| Crystal | System | Theory | Remark | Minimum bond distance r_min(Hf–O) [angstrom] | d_max(Hf–O) [angstrom] | Minimum bond distance r_min(Hf–F) [angstrom] | d_max(Hf–F) [angstrom] | Interatomic distance of the Hf-N bond (substrate to adsorbate) [angstrom] |
|---|---|---|---|---|---|---|---|---|
| HfO2(001) (monoclinic, fluorinated, bridging F: 7.6 nm⁻²) | surface Hf atom (bonded to 4 O and 2 F, and to N of the adsorbate; 1.0 Å below the adsorbate-free surface's top heavy atom) beside intact adsorbed N2H4, areal coverage of 0.95 per square nanometer | r2SCAN+rVV10 | one of several forms of this termination; the surface is metastable, as it has a lower form | 1.94 | 2.23 | 2.09 | 2.16 | 2.41 |